Computed values

hexagonal VHfN₂ (P6̄m2, #187), (112̄0) surface, 7.1 Å film by PET-OMat-S (machine-learned potential) -> surface energy γ 1.36 J/m²
tetragonal Al₄PAs₂Sb (P4̄2m, #111), substitutional Se on the P site, 1 in 8 by PBE+D3(BJ) (remark: doubtful: it includes the strain energy of another functional's geometry) -> ΔE_sub 0.35 eV
ScTaMnCo (P4mm) by SevenNet-0 (machine-learned potential) -> bulk modulus B 182 GPa
ThCu2H2 (P6/mmm), neutral H vacancy, 30-atom cell, from the pure elements by r2SCAN+SOC (remark: doubtful: it includes the strain energy of another functional's geometry) -> ΔE_f 0.40 eV
trigonal Ga₂InN₃ (P3m1, #156), substitutional Si on the Ga site (site 2 of 2), 1 in 8 by DFT-LDA -> calculated widest DOS gap near the Fermi level E_F 0.626 eV, calculated energy gap between occupied and unoccupied states 0.000 eV
Hf3CN2 (P-3m1) by PET-OMAD-S (machine-learned potential) -> bulk modulus B 251 GPa
tetragonal ZnNiMn₂ (P4/mmm, #123), (110) surface, 4.1 Å film by GGA-PBEsol -> density of states within about 0.2 eV of the Fermi energy 0.627 states/eV per atom, spin polarization near the Fermi level -25.15 %, largest on-site spin moment 4.075 μB
MnP-type palladium monosilicide by rev-vdW-DF2 -> density of states within about 0.2 eV of the Fermi energy 0.232 states/eV per atom
orthorhombic Pt₂GeSi (Pmc2₁, #26), (010) surface, 12.2 Å film by GGA-PBE -> average distance from each atom to its closest neighbor 2.423 Å, slab thickness d between the centres of the outermost atoms 10.72 Å, minimum nearest-neighbour distance 2.344 Å
Ga₆TeS₂Se₃, 2D form by PBEsol+D3 (remark: doubtful) -> ionisation energy 5.70 eV
trigonal Al₃Cu₂ (P3̄m1, #164), substitutional In on the Cu site, 1 in 12 by r²SCAN -> unit-cell parameter a 4.135 Å, length of lattice vector c 5.117 Å, doped-site bond distance d_avg, averaged over the 11 nearest neighbours 2.818 Å, ΔV_atom/V_atom 4.292 %
TiIrO4 (P21/c), (010) surface, 4.8 Å film by MACE-MPA-0 (machine-learned potential) -> surface energy γ 1.10 J/m²